Relaxed structures from a DFT study of Mo(CH2CHCHCH2)3 adsorbed on Mo(110) precovered with 1.7 CH2CHCHCH2 per nm²

They can include metastable forms and reference structures, such as a clean host or a free molecule. Learned potentials proposed many of the starting structures, and made any amorphous part.

A slab (C24H36Mo101), relaxed in rev-vdW-DF2 with the first 50 atoms held:
161
Lattice="13.6343 0 0 -4.5448 12.8545 0 0 0 25" pbc="T T F"
Mo 0 0 6
Mo 2.727 0 6
Mo 5.454 0 6
Mo 8.181 0 6
Mo 10.907 0 6
Mo -0.909 2.571 6
Mo 1.818 2.571 6
Mo 4.545 2.571 6
Mo 7.272 2.571 6
Mo 9.998 2.571 6
Mo -1.818 5.142 6
Mo 0.909 5.142 6
Mo 3.636 5.142 6
Mo 6.363 5.142 6
Mo 9.089 5.142 6
Mo -2.727 7.713 6
Mo 0 7.713 6
Mo 2.727 7.713 6
Mo 5.454 7.713 6
Mo 8.181 7.713 6
Mo -3.636 10.284 6
Mo -0.909 10.284 6
Mo 1.818 10.284 6
Mo 4.545 10.284 6
Mo 7.272 10.284 6
Mo 0.909 1.286 8.226
Mo 3.636 1.286 8.226
Mo 6.363 1.286 8.226
Mo 9.089 1.286 8.226
Mo 11.816 1.286 8.226
Mo 0 3.856 8.226
Mo 2.727 3.856 8.226
Mo 5.454 3.856 8.226
Mo 8.181 3.856 8.226
Mo 10.907 3.856 8.226
Mo -0.909 6.427 8.226
Mo 1.818 6.427 8.226
Mo 4.545 6.427 8.226
Mo 7.272 6.427 8.226
Mo 9.999 6.427 8.226
Mo -1.818 8.998 8.226
Mo 0.909 8.998 8.226
Mo 3.636 8.998 8.226
Mo 6.363 8.998 8.226
Mo 9.089 8.998 8.226
Mo -2.727 11.569 8.226
Mo 0 11.569 8.226
Mo 2.727 11.569 8.226
Mo 5.454 11.569 8.226
Mo 8.181 11.569 8.226
Mo 2.733 0.01 10.448
Mo 5.448 0.012 10.433
Mo 10.9 0.007 10.429
Mo 1.818 2.579 10.443
Mo 7.274 2.565 10.447
Mo 6.346 5.128 10.421
Mo 9.081 5.134 10.448
Mo 0.897 5.151 10.439
Mo -2.731 7.725 10.434
Mo -3.631 10.296 10.426
Mo 1.815 10.289 10.442
Mo 0.004 0.005 10.464
Mo 8.189 0 10.492
Mo -0.899 2.572 10.46
Mo 4.549 2.563 10.463
Mo 10.008 2.566 10.463
Mo 11.798 5.147 10.464
Mo 3.633 5.151 10.468
Mo -0.011 7.709 10.452
Mo 2.724 7.722 10.456
Mo 5.445 7.713 10.462
Mo 8.195 7.714 10.453
Mo -0.914 10.299 10.462
Mo 4.543 10.265 10.479
Mo 7.248 10.28 10.478
Mo 7.187 6.417 12.527
Mo 0.97 1.326 12.637
Mo 3.684 1.29 12.593
Mo 11.847 1.316 12.642
Mo -0.026 3.883 12.604
Mo 2.711 3.931 12.583
Mo 8.214 3.858 12.62
Mo 10.883 3.884 12.601
Mo -0.893 6.441 12.624
Mo 4.513 6.429 12.633
Mo 9.055 8.932 12.623
Mo 3.703 9.011 12.633
Mo -1.899 9.063 12.587
Mo -0.033 11.542 12.604
Mo 2.645 11.539 12.56
Mo 8.181 11.615 12.612
Mo 9.095 1.228 12.659
Mo 6.397 1.257 12.708
Mo 5.493 3.825 12.686
Mo 9.983 6.401 12.713
Mo 1.8 6.454 12.685
Mo 0.899 8.98 12.667
Mo 6.418 9.012 12.681
Mo -2.793 11.627 12.683
Mo 5.511 11.577 12.765
C -0.292 2.169 14.323
C 4.181 4.495 14.434
C 8.39 6.984 14.431
C -0.411 9.68 14.403
C 3.813 10.766 14.364
C 9.625 4.831 14.46
H 7.445 6.308 14.502
C 9.442 11.591 14.529
H 8.599 0.536 14.61
H 12.244 1.892 14.625
C 5.141 2.175 14.558
H 3.136 4.078 14.631
C 0.585 7.372 14.553
C 8.064 8.425 14.592
H -1.454 9.258 14.627
H 2.826 11.297 14.62
H 8.213 11.564 14.602
C 9.634 0.064 14.705
H 4.087 1.751 14.656
H -0.199 3.22 14.735
H 8.636 4.287 14.662
H -0.459 6.927 14.685
C -3.323 12.799 14.688
C 5.251 3.596 14.847
H 6.973 8.553 14.845
C 0.679 8.799 14.826
H 3.746 9.727 14.785
H -0.362 10.702 14.847
C 6.226 1.268 14.93
H 4.231 5.505 14.888
C 9.56 6.258 14.857
C 1.701 6.49 14.9
C 4.979 11.486 14.894
C 0.771 1.342 14.985
H 10.417 4.273 15.001
H 9.763 10.732 15.129
H 1.422 5.531 15.348
H -2.426 12.603 15.296
H 5.915 0.308 15.354
H 2.529 6.987 15.422
H 8.635 8.985 15.352
H 7.044 1.741 15.487
H 1.519 1.923 15.531
H 10.449 1.897 15.458
H 6.026 3.933 15.541
H 1.442 9.154 15.526
H 10.275 6.675 15.571
H 5.644 10.993 15.61
C 10.528 0.814 15.667
Mo 12.713 0.286 15.831
H 10.086 0.68 16.673
H 8.233 10.496 17.177
C 8.511 11.533 17.387
H 0.043 2.511 17.513
C -0.081 1.427 17.6
H -4.092 11.652 17.736
H 0.83 0.9 17.904
C 7.485 12.398 17.853
C 12.276 0.935 17.964
H 6.459 12.036 17.957
H 11.441 1.612 18.157

A slab (C24H36Mo101), relaxed in rev-vdW-DF2 with the first 50 atoms held:
161
Lattice="13.6343 0 0 -4.5448 12.8545 0 0 0 25" pbc="T T F"
Mo 0 0 6
Mo 2.727 0 6
Mo 5.454 0 6
Mo 8.181 0 6
Mo 10.907 0 6
Mo -0.909 2.571 6
Mo 1.818 2.571 6
Mo 4.545 2.571 6
Mo 7.272 2.571 6
Mo 9.998 2.571 6
Mo -1.818 5.142 6
Mo 0.909 5.142 6
Mo 3.636 5.142 6
Mo 6.363 5.142 6
Mo 9.089 5.142 6
Mo -2.727 7.713 6
Mo 0 7.713 6
Mo 2.727 7.713 6
Mo 5.454 7.713 6
Mo 8.181 7.713 6
Mo -3.636 10.284 6
Mo -0.909 10.284 6
Mo 1.818 10.284 6
Mo 4.545 10.284 6
Mo 7.272 10.284 6
Mo 0.909 1.286 8.226
Mo 3.636 1.286 8.226
Mo 6.363 1.286 8.226
Mo 9.089 1.286 8.226
Mo 11.816 1.286 8.226
Mo 0 3.856 8.226
Mo 2.727 3.856 8.226
Mo 5.454 3.856 8.226
Mo 8.181 3.856 8.226
Mo 10.907 3.856 8.226
Mo -0.909 6.427 8.226
Mo 1.818 6.427 8.226
Mo 4.545 6.427 8.226
Mo 7.272 6.427 8.226
Mo 9.999 6.427 8.226
Mo -1.818 8.998 8.226
Mo 0.909 8.998 8.226
Mo 3.636 8.998 8.226
Mo 6.363 8.998 8.226
Mo 9.089 8.998 8.226
Mo -2.727 11.569 8.226
Mo 0 11.569 8.226
Mo 2.727 11.569 8.226
Mo 5.454 11.569 8.226
Mo 8.181 11.569 8.226
Mo 10.93 0.001 10.414
Mo 9.99 2.591 10.425
Mo 0.913 5.134 10.431
Mo -1.821 5.152 10.433
Mo 5.463 7.705 10.447
Mo 8.19 7.727 10.422
Mo 10.872 7.689 10.429
Mo -0.922 10.281 10.411
Mo 4.521 10.295 10.447
Mo 7.257 10.283 10.44
Mo -4.539 12.851 10.441
Mo 2.741 0.001 10.486
Mo 5.455 0.009 10.493
Mo 8.16 0.002 10.464
Mo -0.889 2.559 10.455
Mo 1.841 2.577 10.456
Mo 4.563 2.552 10.504
Mo 7.278 2.616 10.46
Mo 3.627 5.125 10.476
Mo 6.363 5.143 10.457
Mo 9.064 5.173 10.474
Mo -0.008 7.717 10.467
Mo 2.727 7.72 10.452
Mo -3.631 10.284 10.467
Mo 1.789 10.299 10.474
Mo 9.205 1.242 12.498
Mo 10.847 3.907 12.538
Mo 11.819 1.358 12.581
Mo -0.1 3.856 12.583
Mo -0.909 6.396 12.581
Mo 4.548 6.494 12.554
Mo 3.549 8.942 12.633
Mo 0.915 8.955 12.577
Mo 6.374 9.037 12.566
Mo 9.062 9.065 12.572
Mo -2.789 11.541 12.599
Mo 5.451 11.509 12.642
Mo 0.949 1.296 12.697
Mo 3.599 1.306 12.711
Mo 8.188 3.845 12.695
Mo 2.726 3.921 12.662
Mo 9.957 6.42 12.662
Mo 7.318 6.508 12.722
Mo -1.852 8.963 12.671
Mo -0.108 11.462 12.687
Mo 2.718 11.575 12.743
Mo 8.154 11.651 12.663
Mo 6.426 1.396 12.797
Mo 5.436 4.01 12.754
Mo 1.702 6.381 12.758
C 8.201 1.98 14.32
C -0.158 2.28 14.442
H 3.776 11.836 14.441
H 9.136 1.312 14.485
C -1.809 7.439 14.466
C 4.007 7.751 14.539
C -0.492 9.612 14.494
C 9.179 10.74 14.494
Mo 5.422 0.042 14.568
C 2.372 2.056 14.571
C 6.866 4.968 14.636
C 5.997 10.315 14.593
H 8.615 2.961 14.681
H -0.164 3.393 14.668
H 4.377 6.704 14.666
C 8.591 6.747 14.674
H -0.877 6.823 14.651
H 0.454 9.042 14.671
H 6.608 9.378 14.71
C 1.032 1.535 14.849
H 2.497 3.141 14.75
C 2.096 5.367 14.847
C 2.588 7.864 14.831
C -1.698 8.855 14.823
H 9.022 9.666 14.764
H -3.438 11.043 14.828
C 6.759 11.523 14.843
H 12.524 1.875 14.855
C 5.518 4.446 14.917
C 7.186 6.381 14.867
C 8.165 11.687 14.916
H 7.71 4.333 14.96
H 9.29 5.925 14.959
C 1.707 6.752 15.005
H 10.999 6.947 14.991
C -0.414 11.015 15.006
C 3.527 1.257 15.08
H 3.116 5.109 15.146
H 8.867 7.697 15.148
H 4.661 8.387 15.144
C 2.816 11.831 15.1
C 7.111 1.5 15.214
H 5.081 10.234 15.189
H 1.354 4.695 15.286
H 2.257 8.806 15.282
H 6.195 12.37 15.251
H 5.483 3.473 15.416
H -1.389 11.322 15.419
H 8.499 12.618 15.369
H 4.889 5.153 15.47
H 0.759 6.971 15.498
H 6.545 6.971 15.529
H 0.965 0.71 15.564
H -2.397 9.278 15.552
H 3.14 0.419 15.685
H 4.185 1.9 15.696
H 2.782 10.911 15.699
H 0.32 11.045 15.846
C 7.141 0.188 15.86
H 6.738 2.28 15.887
H 6.946 0.136 16.938
